DFT results

formula; method; antiphase boundary energy on the cross-slip plane [mJ/m²]; change of the lattice constant by the solute [%]
Al3Sc containing 1% titanium in place of scandium; VASP (PBEsol), unrelaxed; 563; -0.136